Simulation summary

- rock-salt tantalum(IV) carbide [Fm-3m, cubic]: BLYP density of states within about 0.2 eV of the Fermi level 0.335 states/eV per atom, mean Fermi velocity 9.027 10⁵ m/s
- PdNiCo8 [P3m1, trigonal]: r2SCAN density of states within about 0.2 eV of the Fermi level 0.656 states/eV per atom, spin polarisation near the Fermi level -60.77 %, largest spin moment on one atom 1.907 μB
- NiVNb2 [Ama2, orthorhombic], -1.6% axial strain in the [010] direction: r2SCAN density of states within about 0.2 eV of the Fermi level 1.273 states/eV per atom, energy relative to the unstrained cell 2.435 meV/atom, uniaxial stress, positive in tension -3.309 GPa
- Al4PdCo2 [Imm2, orthorhombic]: vdW-DF-cx density of states within about 0.2 eV of the Fermi level 0.507 states/eV per atom
- CuNi4Pt3 [I4/mmm, tetragonal], under 5 GPa pressure: HSE06 density of states within about 0.2 eV of the Fermi level 0.394 states/eV per atom, spin polarisation near the Fermi level -38.71 %, largest spin moment on one atom 0.951 μB
- GaFe3N [Cmcm, orthorhombic], ε_biax = +1% in the (001) plane: r2SCAN density of states within about 0.2 eV of the Fermi level 0.705 states/eV per atom, spin polarisation near the Fermi level -34.90 %, largest spin moment on one atom 2.397 μB, energy relative to the unstrained cell 1.466 meV/atom, mean in-plane stress, positive in tension 2.024 GPa
- AuSi4 [Ccce]: PBEsol (remark: doubtful: the k-mesh, or the interpolation on it, may be too coarse) density of states within about 0.2 eV of the Fermi level 0.387 states/eV per atom
- Hf3S5Te [P3m1]: OFR2 density of states within about 0.2 eV of the Fermi level 0.202 states/eV per atom
- Au4PtY [F-43m, cubic]: PBEsol density of states within about 0.2 eV of the Fermi level 0.537 states/eV per atom
- HfFeAl5 [P4/mmm]: WC density of states within about 0.2 eV of the Fermi level 0.388 states/eV per atom
- Pd2PtSe6 [C2/m, monoclinic]: rev-vdW-DF2 density of states within about 0.2 eV of the Fermi level 0.360 states/eV per atom
- Bi2Mg4N [I4/mmm, tetragonal]: HSE03 density of states within about 0.2 eV of the Fermi level 0.288 states/eV per atom
- TaTi [Pmmn, orthorhombic]: PBEsol density of states within about 0.2 eV of the Fermi level 1.413 states/eV per atom, shear modulus (Hill average) 42.47 GPa, Young's modulus (Hill average) 116.8 GPa, Poisson's ratio (Hill average) 0.375, longitudinal speed of sound in a polycrystal 4.369 km/s, transverse speed of sound in a polycrystal 1.955 km/s
- ZnNaRb2F6 [Fm-3m, cubic]: WC (remark: doubtful: the average over energy may be far from the value at the Fermi level itself, and can even change the other way) density of states within about 0.2 eV of the Fermi level 0.984 states/eV per atom
- simple cubic elemental tin: LDA density of states within about 0.2 eV of the Fermi level 0.535 states/eV per atom, mean Fermi velocity 13.91 10⁵ m/s
- NiPtFeMn [P4mm, tetragonal]: rSCAN (remark: not the ground state) density of states within about 0.2 eV of the Fermi level 0.833 states/eV per atom, mean Fermi velocity 2.935 10⁵ m/s, spin polarisation near the Fermi level -64.75 %, largest spin moment on one atom 3.974 μB
- PtRh2Mg6 [P-3m1, trigonal]: WC+SOC density of states within about 0.2 eV of the Fermi level 0.294 states/eV per atom
- In2PdPt3 [P4/mmm, tetragonal]: LDA density of states within about 0.2 eV of the Fermi level 0.558 states/eV per atom
- LiZr2Mo [P4/mmm]: AM05 density of states within about 0.2 eV of the Fermi level 1.184 states/eV per atom, mean Fermi velocity 2.713 10⁵ m/s
- tantalum monoboride [Fm-3m, cubic], in the TaC lattice: r2SCAN density of states within about 0.2 eV of the Fermi level 0.160 states/eV per atom, mean Fermi velocity 6.932 10⁵ m/s, shear modulus (Hill average) 209.3 GPa, Young's modulus (Hill average) 525.6 GPa, elastic constant C11 796.5 GPa, elastic constant C12 138.9 GPa
- Sn4Ge3Si3 [Imm2], -1.5% biaxial strain in the (001) plane: PBEsol density of states within about 0.2 eV of the Fermi level 0.079 states/eV per atom, energy relative to the unstrained cell 3.997 meV/atom, mean in-plane stress, positive in tension -1.576 GPa
- MoNbS4 [R3m, rhombohedral], under 4.5 GPa pressure: r2SCAN+D3(BJ) (remark: doubtful: the average over energy may be far from the value at the Fermi level itself, and can even change the other way) density of states within about 0.2 eV of the Fermi level 0.412 states/eV per atom
- NiRh3 [P63/mmc, hexagonal], under 8 GPa pressure: TASK density of states within about 0.2 eV of the Fermi level 0.953 states/eV per atom, spin polarisation near the Fermi level -26.12 %, largest spin moment on one atom 1.014 μB
- V2NbSe4Te2 [P3m1, trigonal]: TM density of states within about 0.2 eV of the Fermi level 0.606 states/eV per atom, spin polarisation near the Fermi level -15.51 %, largest spin moment on one atom 0.965 μB
- D019 GaFe3 [P63/mmc, hexagonal], uud state: mTASK density of states within about 0.2 eV of the Fermi level 0.720 states/eV per atom, spin polarisation near the Fermi level 20.92 %, largest spin moment on one atom 3.031 μB [lab value: GaFe3 (Fm-3m): ordered moment 2.18 μB (for Fe, 298 K, site D)]
- CoAg4 [Ibam, orthorhombic]: PBEsol (remark: doubtful) density of states within about 0.2 eV of the Fermi level 0.734 states/eV per atom, largest spin moment on one atom 1.653 μB
- SnAgY [P63mc, hexagonal], ε_biax = +2.4% in the (0001) plane: WC density of states within about 0.2 eV of the Fermi level 0.180 states/eV per atom
- In3Se4 [R-3m], at 4 GPa: LDA density of states within about 0.2 eV of the Fermi level 0.160 states/eV per atom
- SnTa4C2As [P-6m2, hexagonal]: MS-B86bl density of states within about 0.2 eV of the Fermi level 0.405 states/eV per atom
- InAuNi [Imma, orthorhombic], +1.6% strain along the [010] axis, no transverse cell relaxation: MS-B86bl density of states within about 0.2 eV of the Fermi level 0.448 states/eV per atom
- Zn5Ag [Cmmm, orthorhombic], ε_biax = -1.2% in the (001) plane: PBEsol density of states within about 0.2 eV of the Fermi level 0.294 states/eV per atom, mean in-plane stress, positive in tension -1.829 GPa
- InPd4Au [Cmmm, orthorhombic]: PBEsol density of states within about 0.2 eV of the Fermi level 0.458 states/eV per atom, shear modulus (Hill average) 51.36 GPa, Young's modulus (Hill average) 140.5 GPa, Poisson's ratio (Hill average) 0.368, longitudinal speed of sound in a polycrystal 4.349 km/s, transverse speed of sound in a polycrystal 1.986 km/s